## Y in P63/mmc, slip by 1/3[2-1-10] on (0001)
RPBE on r2SCAN geometries results
remark: not checked against measurements
unstable stacking fault energy (also relaxed sideways): 182 mJ/m²

## SiC (silicon carbide) in P6₃mc, no. 186, γ-line for a rigid shift of 1/3[2-1-10] on the (0001) plane, 4H polytype, slip between the widely spaced planes (shuffle set), 2% biaxial tensile in-plane strain
LDA on r2SCAN geometries results
remark: not checked against measurements
unstable stacking fault energy (also relaxed sideways): 3776 mJ/m²

## InAs in P63mc, slip by 1/3[-12-10] on (10-10), between atomic planes 2.49 Å apart
HSE06 on r2SCAN geometries results
remark: not checked against measurements; the cell has little or no gap
unstable stacking fault energy (also relaxed sideways): 798 mJ/m²

## W in Im-3m, slip by 1/2[1-11] on (110), under 3% tensile strain along the plane's normal, counting the work against that constant stress
LDA on r2SCAN geometries results
remark: not checked against measurements
unstable stacking fault energy (relaxed only along the normal): 1535 mJ/m²

## RuSi in Pm-3m, slip by [001] on (100)
PBEsol on r2SCAN geometries results
remark: not checked against measurements
unstable stacking fault energy (relaxed only along the normal): 1402 mJ/m²

## CdTe (cadmium telluride) in F-43m, no. 216, γ-line for a rigid shift of 1/2[1-10] on the (111) plane, shuffle set, 2% biaxial compressive strain in the slip plane
LDA on r2SCAN geometries results
remark: not checked against measurements
unstable stacking fault energy (relaxed only along the normal): 442 mJ/m²

## AlSb (aluminum antimonide) in F-43m, no. 216, γ-line for a rigid shift of 1/2[1-10] on the (111) plane, shuffle set, free-electron concentration of 10×10²⁰ cm⁻³
r2SCAN meta-GGA results
remark: not checked against measurements
unstable stacking fault energy (relaxed only along the normal): 715 mJ/m²
fraction of the slip at the energy's maximum (relaxed only along the normal): 0.5
greatest restoring stress (relaxed only along the normal): 5.34 GPa

## Ru (ruthenium) in Fm-3m, no. 225, γ-line for a rigid shift of 1/2[1-10] on the (111) plane
RPBE on r2SCAN geometries results
remark: not checked against measurements
unstable stacking fault energy (relaxed only along the normal): 1097 mJ/m²

## TiAl (titanium aluminide) in P4/mmm, no. 123, γ-line for a rigid shift of 1/2[1-10] on the (111) plane, normal strain of +3% across the plane (positive = tensile), σ⊥ held at the resulting value and its work included
r2SCAN meta-GGA results
remark: not checked against measurements; a lower, probably false magnetic state was set aside
unstable stacking fault energy (relaxed only along the normal): 801 mJ/m²
fraction of the slip at the energy's maximum (relaxed only along the normal): 0.5

## InN in P63mc, slip by [0001] on (10-10), between atomic planes 2.05 Å apart
HSE06 on r2SCAN geometries results
remark: not checked against measurements; a relaxation didn't converge; the cell has little or no gap; the crystal came apart on this path, so it's no barrier to slip
unstable stacking fault energy (relaxed only along the normal): 3260 mJ/m²

## Ga₂O₃ (gallium oxide) in R-3c, no. 167, γ-line for a rigid shift of 1/3[20-2-1] on the (01-12) plane, interplanar spacing 1.43 Å at the slip plane
r2SCAN meta-GGA results
remark: not checked against measurements; the true top may lie between two points
unstable stacking fault energy (also relaxed sideways): 4234 mJ/m²
fraction of the slip at the energy's maximum (also relaxed sideways): 0.31

## GaSb in F-43m, slip by 1/2[1-10] on (111), in the shuffle set
LDA on r2SCAN geometries results
remark: not checked against measurements
unstable stacking fault energy (also relaxed sideways): 814 mJ/m²

## NiSi₂ (nickel disilicide) in Fm-3m, no. 225, γ-line for a rigid shift of 1/2[1-10] on the (111) plane, interplanar spacing at the slip plane 1.55 Å, 3% compressive strain normal to the slip plane, work against the constant normal stress included
RPBE on r2SCAN geometries results
remark: not checked against measurements
unstable stacking fault energy (also relaxed sideways): 1038 mJ/m²

## ZnTe (zinc telluride) in F-43m, no. 216, γ-line for a rigid shift of 1/6[11-2] on the (111) plane, glide-set slip
r2SCAN meta-GGA results
remark: not checked against measurements
unstable stacking fault energy (relaxed only along the normal): 616 mJ/m²
fraction of the slip at the energy's maximum (relaxed only along the normal): 0.5
greatest restoring stress (relaxed only along the normal): 8.38 GPa
fault energy after the whole slip (relaxed only along the normal): 24.6 mJ/m²

## Ti (titanium) in P6₃/mmc, no. 194, γ-line for a rigid shift of 1/3[-12-10] on the (10-10) plane
RPBE on r2SCAN geometries results
remark: not checked against measurements
unstable stacking fault energy (relaxed only along the normal): 293 mJ/m²

## ZnS (zinc sulfide) in F-43m, no. 216, γ-line for a rigid shift of 1/6[11-2] on the (111) plane, glide-set plane, stretched 3% along the slip-plane normal, with the work term of that constant normal stress included in the energy
PBEsol on r2SCAN geometries results
remark: not checked against measurements
unstable stacking fault energy (relaxed only along the normal): 701 mJ/m²
fault energy after the whole slip (relaxed only along the normal): 6.9 mJ/m²

## Ge (germanium) in P6₃/mmc, no. 194, γ-line for a rigid shift of 1/3[-12-10] on the (10-10) plane, glide between the more closely spaced pair of atomic layers, 1.15 Å apart
HSE06 on r2SCAN geometries results
remark: not checked against measurements; the cell has little or no gap
unstable stacking fault energy (relaxed only along the normal): 2045 mJ/m²

## TiC (titanium carbide) in Fm-3m, no. 225, γ-line for a rigid shift of 1/2[1-10] on the (110) plane
LDA on r2SCAN geometries results
remark: not checked against measurements
unstable stacking fault energy (relaxed only along the normal): 2760 mJ/m²

## Re (rhenium) in P6₃/mmc, no. 194, γ-line for a rigid shift of 1/3[-12-10] on the (10-11) plane
LDA on r2SCAN geometries results
remark: not checked against measurements
unstable stacking fault energy (relaxed only along the normal): 1825 mJ/m²

## InSb in F-43m, slip by 1/2[1-10] on (111), in the shuffle set, under 2% compressive biaxial strain in the plane
PBEsol on r2SCAN geometries results
remark: not checked against measurements
unstable stacking fault energy (relaxed only along the normal): 563 mJ/m²

## Cu (copper) in Fm-3m, no. 225, γ-line for a rigid shift of 1/2[110] on the (001) plane
RPBE on r2SCAN geometries results
remark: not checked against measurements
unstable stacking fault energy (relaxed only along the normal): 690 mJ/m²

## BN in P63mc, slip by 1/3[-1-123] on (11-22), between atomic planes 0.82 Å apart
r2SCAN meta-GGA results
remark: not checked against measurements
unstable stacking fault energy (also relaxed sideways): 6494 mJ/m²
fraction of the slip at the energy's maximum (also relaxed sideways): 0.72

## NiSi (nickel monosilicide) in Pnma, no. 62, slip along [010] on the (101) plane, interplanar spacing at the slip plane 1.36 Å, lattice parameters b < a < c
PBEsol on r2SCAN geometries results
remark: not checked against measurements
unstable stacking fault energy (relaxed only along the normal): 1611 mJ/m²

## CdS (cadmium sulfide) in P6₃mc, no. 186, γ-line for a rigid shift of 1/3[-1-123] on the (11-22) plane, interplanar spacing 1.34 Å at the slip plane
HSE06 on r2SCAN geometries results
remark: not checked against measurements
unstable stacking fault energy (also relaxed sideways): 857 mJ/m²